cyclo[C(CH(CH2)2)CCHC(CH3)(O)CCH]* + O* → cyclo[C(CH(CH)(CH2))CCHC(CH3)(O)CCH]* + OH* on Ru(10-15)
functional: rev-vdW-DF2
remark: this method missed its lab check
activation barrier from the separately adsorbed reactants: 1.59 eV